Simulation summary

- Fe3PdPtNi [P4mm]: r2SCAN meta-GGA (remark: not the ground state) density of states within about 0.2 eV of the Fermi level 0.953 states/eV per atom, spin polarisation near the Fermi level -74.21 %, largest spin moment on one atom 3.335 μB
- NiCoSi₂ [P2₁]: DFT (PBE) density of states within about 0.2 eV of the Fermi level 0.408 states/eV per atom
- Ni₂SrAs₂ [I4/mmm]: r2SCAN meta-GGA density of states within about 0.2 eV of the Fermi level 0.607 states/eV per atom
- Ga₂NP [R-3m], on the lattice of Al2NP: r2SCAN meta-GGA density of states within about 0.2 eV of the Fermi level 0.223 states/eV per atom, mean Fermi velocity 9.655 10⁵ m/s